Ti2CuSb3 (P-4m2) / DFT (r2SCAN) / crystal density 7.35 g/cc / decomposition energy ΔEd (compound minus competing phases) 71 meV per atom / cohesion energy 3.81 eV per atom / DOS at the Fermi level 0.61 per eV per atom
Sc4C2Cl5 (C2/m) / r²SCAN+rVV10 / crystal density 3.04 g/cc / decomposition energy ΔEd (compound minus competing phases) 105 meV per atom / cohesion energy 5.38 eV per atom / DOS at the Fermi level 0.17 per eV per atom
MgAl(HPO4)(PO4)·2H2O (P21) / r²SCAN+rVV10 / crystal density 2.52 g/cc / decomposition energy ΔEd (compound minus competing phases) 14 meV per atom / cohesion energy 4.94 eV per atom
SrSn3Se4 (R-3m) / DFT (r2SCAN) / crystal density 5.54 g/cc / decomposition energy ΔEd (compound minus competing phases) 67 meV per atom / cohesion energy 3.58 eV per atom
TiSi2O6 (C2/c) / r²SCAN+rVV10 / crystal density 3.21 g/cc / decomposition energy ΔEd (compound minus competing phases) 21 meV per atom / cohesion energy 6.64 eV per atom
SrNi2As2 (I4/mmm) / DFT (r2SCAN) / crystal density 6.50 g/cc / decomposition energy ΔEd (compound minus competing phases) -10 meV per atom / cohesion energy 4.09 eV per atom / DOS at the Fermi level 0.63 per eV per atom
SrMg8Zn4 (I4/mmm) / DFT (r2SCAN) / crystal density 3.35 g/cc / decomposition energy ΔEd (compound minus competing phases) 5 meV per atom / cohesion energy 1.76 eV per atom / DOS at the Fermi level 0.34 per eV per atom
Sn3WO6 (C2/c) / r²SCAN+rVV10 / crystal density 6.50 g/cc / decomposition energy ΔEd (compound minus competing phases) 35 meV per atom / cohesion energy 5.39 eV per atom
Ge7Si9 (P1) / r²SCAN+rVV10 / crystal density 3.75 g/cc / decomposition energy ΔEd (compound minus competing phases) 7 meV per atom / cohesion energy 4.48 eV per atom
PbBi4S7 (Cm) / r²SCAN+rVV10 / crystal density 6.77 g/cc / decomposition energy ΔEd (compound minus competing phases) 8 meV per atom / cohesion energy 3.36 eV per atom; vs experimental value: PbBi4S7 (monoclinic): density = 6.74 g/cm³ (single crystal, calculated from lattice parameters, composition approximate)
Bi2Al4O9 (Pbam) / DFT (r2SCAN) / crystal density 6.21 g/cc / decomposition energy ΔEd (compound minus competing phases) -27 meV per atom / cohesion energy 5.63 eV per atom; vs experimental value: density = 6220 kg/m³
Mg7SnGe8O24 (R3), spin polarisation off / r²SCAN+U / crystal density 5.15 g/cc